Simulation summary

[hybrid DFT (HSE06)] hexagonal boron nitride, Al_B–C_B pair, at the measured lattice, charge 0, spin 1/2, about C1 symmetry, nucleus: N with 1 C at 1.40 Å and 2 B at 1.43 to 1.46 Å, 1.4 Å from the atom with the most spin: net p spin on the atom (in its PAW sphere) = 0.001 electrons
[hybrid DFT (HSE06)] alpha-Al2O3 [R-3c], C on Al's site next to Zr on Al's site, charge +1, spin 1/2, about C3 symmetry, nucleus: O with 1 C at 1.39 Å and 3 Al at 1.96 to 2.21 Å, 1.39 Å from the atom with the most spin, mean of 3 alike (remark: this charge is never the stable one): net p spin on the atom (in its PAW sphere) = 0.039 electrons
[hybrid DFT (HSE06)] wurtzite aluminum nitride, Tc_Al defect, charge -1, spin 5/2, about C3v symmetry, nucleus: N with 3 Al at 1.84 to 1.85 Å and 1 Tc at 2.14 Å, 2.14 Å from the atom with the most spin: net p spin on the atom (in its PAW sphere) = 0.058 electrons
[hybrid DFT (HSE06)] monoclinic ZrO2 [P21/c], Cr on Zr's site, charge -2, spin 2, about C1 symmetry, nucleus: O with 2 Zr at 1.96 to 1.97 Å, 2.66 Å from the atom with the most spin: net p spin on the atom (in its PAW sphere) = 0.009 electrons
[hybrid DFT (HSE06)] α-gallium nitride, Fe_Ga–Li_Ga pair, charge 0, spin 5/2, about C1 symmetry, nucleus: N with 3 Ga at 1.94 to 1.96 Å and 1 Li at 2.30 Å, 3.84 Å from the atom with the most spin (remark: the ground state is unsure; may be spin-contaminated): net p spin on the atom (in its PAW sphere) = 0.513 electrons
[hybrid DFT (HSE06)] rutile germanium dioxide, Si_Ge–V_Ge pair, charge -2, spin 1, about C1 symmetry, nucleus: O with 3 Ge at 1.88 to 1.93 Å, 2.48 Å from the atom with the most spin: net p spin on the atom (in its PAW sphere) = 0.060 electrons
[hybrid DFT (HSE06)] HfZrO4 (HZO) [Pc], Sc_Hf defect, polar orthorhombic phase, Hf and Zr in alternate (001) planes, charge +1, spin 1, about C1 symmetry, nucleus: O with 2 Zr at 2.03 to 2.26 Å and 1 Hf at 2.12 Å, 2.57 Å from the atom with the most spin (remark: a lower, rearranged state exists): net p spin on the atom (in its PAW sphere) = 0.083 electrons
[hybrid DFT (HSE06)] monoclinic hafnium oxide, Zr_Hf–N_i pair, charge +2, spin 1/2, about C1 symmetry, nucleus: O with 1 N at 1.36 Å and 3 Hf at 2.24 to 2.43 Å, 1.36 Å from the atom with the most spin: net p spin on the atom (in its PAW sphere) = 0.082 electrons
[hybrid DFT (HSE06)] c-indium oxide, Ir_In defect, charge +2, spin 1, on the In site with 6 O at a mean 2.18 Å, about Ci symmetry, nucleus: O with 1 Ir at 1.91 Å and 3 In at 2.27 to 2.40 Å, 1.91 Å from the atom with the most spin, mean of 2 alike: net p spin on the atom (in its PAW sphere) = 0.174 electrons
[hybrid DFT (HSE06)] tetragonal SrTiO3 [I4/mcm], Ag on Ti's site, charge -1, spin 1, about C1 symmetry, nucleus: O with 1 Ti at 1.88 Å, 1 Ag at 2.08 Å and 4 Sr at 2.59 to 2.92 Å, 2.08 Å from the atom with the most spin, mean of 3 alike (remark: some of the distortion may be the host's own): net p spin on the atom (in its PAW sphere) = 0.153 electrons
[hybrid DFT (HSE06)] rutile (titanium dioxide), Mn_Ti defect, charge +1, spin 2, about C1 symmetry, nucleus: O with 1 Mn at 1.96 Å and 2 Ti at 2.19 Å, 1.96 Å from the atom with the most spin (remark: a lower, rearranged state exists): net p spin on the atom (in its PAW sphere) = 0.679 electrons
[hybrid DFT (HSE06)] beta-Ga2O3 [C2/m], Fe on Ga's site next to S on O's site, charge 0, spin 5/2, on the O site with 3 Ga at a mean 1.91 Å and the Ga site with 6 O at a mean 2.00 Å, about C1 symmetry, nucleus: O with 2 Ga at 1.83 to 1.93 Å and 1 Fe at 1.97 Å, 1.97 Å from the atom with the most spin: net p spin on the atom (in its PAW sphere) = 0.107 electrons
[hybrid DFT (HSE06)] β-silicon nitride, Hf_Si–P_Si pair, charge 0, spin 1/2, about C1 symmetry, nucleus: N with 3 Si at 1.73 to 1.76 Å, 3.17 Å from the atom with the most spin (remark: this charge is never the stable one): net p spin on the atom (in its PAW sphere) = 0.026 electrons
[hybrid DFT (HSE06)] MgO [Fm-3m], F on O's site next to Ti on Mg's site, charge 0, spin 3/2, about Cs symmetry, nucleus: O with 6 Mg at 2.09 to 2.11 Å, 3.58 Å from the atom with the most spin: net p spin on the atom (in its PAW sphere) = 0.014 electrons
[hybrid DFT (HSE06)] HfSiO4 [I41/amd], Si on Hf's site next to Si on Hf's site, charge +2, spin 1, about C1 symmetry, nucleus: O with 1 Si at 1.70 Å and 1 Hf at 2.36 Å, with the most spin: net p spin on the atom (in its PAW sphere) = 0.705 electrons